fluorite-type BaCl2 (at 300 K) was studied in r2SCAN+rVV10, where its lattice thermal conductivity equals 4.0 W/(m K), its isotopically pure lattice thermal conductivity equals 4.0 W/(m K), its lattice thermal conductivity in 100 nm grains equals 2.6 W/(m K), its lattice thermal diffusivity equals 3.2 mm²/s, its isochoric heat capacity equals 1.24 MJ/(m³ K) and its heat capacity weighted anharmonic linewidth percent of frequency equals 2.6. Within r²SCAN, hexagonal close-packed Ru (at 300 K) (remark: metallic, and in good metals electrons carry most of the heat; the lattice part leaves out scattering by electrons, so may be too high) is found to have a lattice thermal conductivity (a) of 47 W/(m K), a lattice thermal conductivity (b) of 47 W/(m K) and a lattice thermal conductivity (c) of 77 W/(m K). Experiment gives Ru (P63/mmc) a thermal conductivity of 110 W/(m K) (in the basal plane, 273 K) and a thermal conductivity of 134 W/(m K) (along c, 273 K). MnIn2AlS6 (C2/c) (at 300 K) was studied in r²SCAN, where its lattice thermal conductivity equals 1.8 W/(m K), its isotopically pure lattice thermal conductivity equals 1.8 W/(m K), its lattice thermal conductivity in 100 nm grains equals 1.1 W/(m K), its lattice thermal diffusivity equals 1.0 mm²/s, its isochoric heat capacity equals 1.76 MJ/(m³ K) and its heat capacity weighted anharmonic linewidth percent of frequency equals 6.3. Na2CaP4O12 (P4/nbm, tetragonal) (at 600 K) was studied in r²SCAN, where its lattice thermal conductivity (a) equals 1.7 W/(m K), its lattice thermal conductivity (b) equals 1.7 W/(m K) and its lattice thermal conductivity (c) equals 1.6 W/(m K). Within r²SCAN, K2Mg(SeO3)2 (R-3m, rhombohedral) (at 300 K) is found to have a lattice thermal conductivity (a) of 2.6 W/(m K), a lattice thermal conductivity (b) of 2.6 W/(m K) and a lattice thermal conductivity (c) of 1.2 W/(m K). Within r²SCAN, AgPdF6 (P-1, triclinic) (at 300 K) is found to have a lattice thermal conductivity (a) of 2.0 W/(m K), a lattice thermal conductivity (b) of 3.2 W/(m K) and a lattice thermal conductivity (c) of 3.6 W/(m K). Within r²SCAN, BiScO3 (C2/c) (at 600 K) is found to have a lattice thermal conductivity of 1.5 W/(m K), an isotopically pure lattice thermal conductivity of 1.5 W/(m K), a lattice thermal conductivity in 100 nm grains of 1.4 W/(m K), a lattice thermal diffusivity of 0.54 mm²/s, an isochoric heat capacity of 2.84 MJ/(m³ K) and a heat capacity weighted anharmonic linewidth percent of frequency of 6.9. LiSr2SiO4F (P2_1/m, monoclinic) (at 300 K) was studied in r²SCAN, where its lattice thermal conductivity equals 1.4 W/(m K), its isotopically pure lattice thermal conductivity equals 1.4 W/(m K), its lattice thermal conductivity in 100 nm grains equals 1.3 W/(m K), its lattice thermal diffusivity equals 0.56 mm²/s, its isochoric heat capacity equals 2.51 MJ/(m³ K) and its heat capacity weighted anharmonic linewidth percent of frequency equals 7.2. Within r²SCAN, InS (Pnnm, orthorhombic) (at 600 K) is found to have a lattice thermal conductivity of 3.0 W/(m K), an isotopically pure lattice thermal conductivity of 3.0 W/(m K), a lattice thermal conductivity in 100 nm grains of 1.9 W/(m K), a lattice thermal diffusivity of 1.8 mm²/s, an isochoric heat capacity of 1.63 MJ/(m³ K) and a heat capacity weighted anharmonic linewidth percent of frequency of 3.7. Within r2SCAN+rVV10, GaGeS (R-3m) (at 600 K) is found to have a lattice thermal conductivity of 7.0 W/(m K), an isotopically pure lattice thermal conductivity of 7.1 W/(m K), a lattice thermal conductivity in 100 nm grains of 4.8 W/(m K), a lattice thermal diffusivity of 3.8 mm²/s, an isochoric heat capacity of 1.83 MJ/(m³ K) and a heat capacity weighted anharmonic linewidth percent of frequency of 1.6. Within r2SCAN+rVV10, Mn2Se3S (Pm) (at 600 K) (remark: metallic, and in good metals electrons carry most of the heat; the lattice part leaves out scattering by electrons, so may be too high) is found to have a lattice thermal conductivity (a) of 9.6 W/(m K), a lattice thermal conductivity (b) of 11 W/(m K) and a lattice thermal conductivity (c) of 0.89 W/(m K). Within r²SCAN, ordered Ba0.5Sr1.5Ge (Pmc2_1, orthorhombic) (at 600 K) is found to have a lattice thermal conductivity of 0.54 W/(m K), an isotopically pure lattice thermal conductivity of 0.54 W/(m K), a lattice thermal conductivity in 100 nm grains of 0.50 W/(m K), a lattice thermal diffusivity of 0.46 mm²/s, an isochoric heat capacity of 1.17 MJ/(m³ K) and a heat capacity weighted anharmonic linewidth percent of frequency of 6.4. Within r²SCAN, Ca5TaN5 (Pbcm) (at 300 K) is found to have a lattice thermal conductivity of 4.0 W/(m K), an isotopically pure lattice thermal conductivity of 4.0 W/(m K), a lattice thermal conductivity in 100 nm grains of 3.0 W/(m K), a lattice thermal diffusivity of 1.9 mm²/s, an isochoric heat capacity of 2.08 MJ/(m³ K) and a heat capacity weighted anharmonic linewidth percent of frequency of 1.9. α-SnO (P4/nmm) (at 300 K) was studied in r2SCAN+rVV10 (remark: Its ground state's k-mesh showed a gap that its calculated bands lack, so these runs had an insulator's smearing and k-points, and their numbers may be far off), where its lattice thermal conductivity equals 9.0 W/(m K), its isotopically pure lattice thermal conductivity equals 9.2 W/(m K), its lattice thermal conductivity in 100 nm grains equals 6.4 W/(m K), its lattice thermal diffusivity equals 4.3 mm²/s, its isochoric heat capacity equals 2.08 MJ/(m³ K) and its heat capacity weighted anharmonic linewidth percent of frequency equals 4.2. Within r2SCAN+rVV10, MgSb2S4 (C2/m) (at 600 K) is found to have a lattice thermal conductivity (b) of 3.1 W/(m K). MnAlCrO4 (Imma, orthorhombic) (at 300 K) was studied in r2SCAN+U, where its lattice thermal conductivity (a) equals 26 W/(m K), its lattice thermal conductivity (b) equals 29 W/(m K) and its lattice thermal conductivity (c) equals 25 W/(m K).